{"formula": "two H sitting in one O vacancy of amorphous In-Ga-Zn oxide having In:Ga:Zn = 1:3:2", "case": "mean over sites, Fermi level at the conduction band minimum, against ½O2 and ½H2", "xc": "r²SCAN", "remark": "a learned potential made the glass; not checked against measurements", "defect formation energy, q = +2 [eV]": 3.12, "defect formation energy, q = 0 [eV]": 4.17}